First-principles data

the (0001) rhombohedral WSr6O6F6 surface (space group R-3, #148) was studied in r2SCAN+rVV10, where its ionization energy equals 5.57 eV.
Cs3Ga13As10 (space group R-3) was studied in r2SCAN, with faces that a learned potential relaxed and DFT didn't, where its formation energy of a 5 nm nanoparticle from MLIP-relaxed slabs (no DFT relaxation) equals -0.279 eV per atom.
CsTbHgSe3 (space group Cmcm) was studied in r2SCAN+rVV10, where its shear modulus equals 18 GPa and its Young's modulus equals 45 GPa.
An O-site vacancy in orthorhombic InCd3MgLiO6 (space group Fdd2, #43) was studied in the study of a defect in HSE06 (with r2SCAN's lattice and size correction), where its depth of the deepest anion vacancy level from the nearest band edge (HSE06) equals 0.17 eV and its HSE06 donor charge transition level below the conduction band minimum equals 0.09 eV.
Within r2SCAN+rVV10, orthorhombic PtRbCs3Te (space group Pmn21, #31) is found to have a magnetic moment of 0.00 Bohr magnetons per atom.
Within r2SCAN, the (0001) hexagonal Bi3Sc5 surface (space group P63/mcm, #193) is found to have a r2SCAN E_ads(CH4, molecular) of -0.32 eV.
monoclinic AlNi10V3 (space group C2/m, #12) was studied in r2SCAN, where its maximum local magnetic moment equals 0.46 μ_B, its μ0M equals 0.00 T and its magnitude of the spin polarization at the Fermi level equals 0.00 %.
Within r2SCAN, Mg3RuO4 (space group I-43m) is found to have an average volume per atom of 9.5 Å^3/atom.